Computed values

Q: What does r2SCAN give for orthorhombic SrAu3Sn3 (space group Pmmn, orthorhombic)?
A: The number of 5d electrons per gold atom in filled states is 9.7, the band center ε_5d − E_F of occupied Au states is -5.10 eV, the number of 5s electrons per tin atom in filled states is 1.7, the band center ε_5s − E_F of occupied Sn states is -7.35 eV, the number of 5p electrons per tin atom in filled states is 2.9 and the band center ε_5p − E_F of occupied Sn states is -3.50 eV.

Q: What does r2SCAN give for Y2IrGe (space group P21/m)?
A: The formation energy per atom is -0.94 eV atom⁻¹.

Task: estimate the r2SCAN result for Y3Co3Cu (space group Cmcm).
Answer: Y 4d projected DOS at the Fermi level (states/eV per Y atom) 0.30, Co 3d projected DOS at the Fermi level (states/eV per Co atom) 0.28 and Cu 3d projected DOS at the Fermi level (states/eV per Cu atom) 0.056

Q: What does r2SCAN give for rhombohedral AgAuF6 (space group R-3, rhombohedral)?
A: The elastic tensor component C11 is 17.3 GPa, the elastic tensor component C12 is -3.3 GPa, the elastic tensor component C13 is 10.6 GPa, the elastic tensor component C33 is 26.7 GPa, the elastic tensor component C44 is 13.9 GPa and the elastic tensor component C14 is -8.0 GPa.